{"formula": "SrMgPd2Ge2", "sg": "P-3m1", "xc": "r2SCAN", "real dielectric function ε1(633 nm)": -7.5, "optical dielectric constant (imaginary part, 633 nm)": 13}
{"formula": "Sc4NiRh2Pd", "sg": "R-3m", "xc": "r2SCAN", "heat of formation [eV atom⁻¹]": -0.9}
{"formula": "MnPd6As", "sg": "P4/mmm", "xc": "r2SCAN", "number of electrons in occupied 4p states per As atom": 3.2, "band center ε_4p − EF of occupied As states [eV]": -4.90}
{"formula": "Y2Ni3Zn", "sg": "P63/mmc", "xc": "r2SCAN", "interband ε2 at 0.5 eV": 54, "interband ε2 at 0.75 eV": 55, "interband ε2 at 1 eV": 44, "interband ε2 at 1.25 eV": 30, "interband ε2 at 1.5 eV": 29, "interband ε2 at 2 eV": 28}
{"formula": "C9H11MnN9O2", "sg": "C2/c", "xc": "r2SCAN+rVV10", "C46 [GPa]": 0.2}
{"formula": "SrPdGaAl", "sg": "R3m", "xc": "r2SCAN", "avg. Bader vol. (Sr) [Å^3]": 21.6, "avg. Bader vol. (Pd) [Å^3]": 30.8, "avg. Bader vol. (Ga) [Å^3]": 23.7, "avg. Bader vol. (Al) [Å^3]": 16.0}
{"formula": "MoCl4", "sg": "P-31m", "xc": "r2SCAN+U+rVV10", "Mo-site Vzz [×10²¹ V/m²]": -8.75, "(Vxx − Vyy)/Vzz at the Mo site": 0.41, "absolute value of eQV_zz/h at the molybdenum nucleus [MHz]": 4.66, "highest pure quadrupole resonance frequency of molybdenum [MHz]": 1.35}
{"formula": "Ca2ScMn6Si6", "sg": "I4/mmm", "xc": "r2SCAN", "absolute value of eQV_zz/h at the scandium nucleus [MHz]": 8.40, "highest pure quadrupole resonance frequency of scandium [MHz]": 1.80}